Computed values

crystal	symmetry	case	theory	remark	result
monoclinic HfO₂	P2₁/c, no. 14	Re at the Hf position, total magnetic moment 1 μB for q = -2 and 0 μB for q = -3, metastable configuration at q = -2	DD-r2SCAN	one charge is never the lowest (negative U); such values missed their lab check	E_em for electron capture at q = -2 (vertical, if radiative) 0.29 eV; vertical electron photoionization energy of the defect in charge state -3 2.11 eV
Si	-	F-Au pair (Fᵢ–Au_Si), spin state with total moment 1 μB for defect charge +1 and 2 μB for defect charge 0	HISS	it has rearranged away from the named sites; the spin is unsure; such values missed their lab check	E_em for electron capture at q = +1 (vertical, if radiative) 0.82 eV; vertical electron photoionization energy of the defect in charge state 0 1.06 eV; photon energy of vertical emission on hole capture at charge 0, if radiative 0.37 eV; vertical photoionization energy for hole emission from charge state +1 0.61 eV
4H-SiC	P6₃mc, no. 186	Au at the Si position, h configuration on the Si sublattice, M(q = -2) = 1 μ_B, M(q = -3) = 0 μ_B	HSE06	such energies were too low in their lab check	E_em for electron capture at q = -2 (vertical, if radiative) 0.22 eV; vertical electron photoionization energy of the defect in charge state -3 0.73 eV; photon energy of vertical emission on hole capture at charge -3, if radiative 2.41 eV; vertical photoionization energy for hole emission from charge state -2 2.92 eV
beta-Si₃N₄	P6₃/m, no. 176	Ir at the Si position, spin state with total moment 2 μB for defect charge -1 and 1 μB for defect charge -2	HISS	the spin is unsure; such values missed their lab check	E_em for electron capture at q = -1 (vertical, if radiative) 1.24 eV; vertical electron photoionization energy of the defect in charge state -2 2.93 eV; photon energy of vertical emission on hole capture at charge -2, if radiative 3.70 eV; vertical photoionization energy for hole emission from charge state -1 5.39 eV
quartz (SiO₂)	P3₂21, no. 154	H-Hf pair (Hᵢ–Hf_Si), total magnetic moment 1 μB for q = 0 and 0 μB for q = -1, metastable configuration at q = -1	r²SCAN	one charge is never the lowest (negative U); such energies were too low in their lab check	E_em for electron capture at q = 0 (vertical, if radiative) 0.96 eV; vertical electron photoionization energy of the defect in charge state -1 4.84 eV; photon energy of vertical emission on hole capture at charge -1, if radiative 1.76 eV; vertical photoionization energy for hole emission from charge state 0 5.65 eV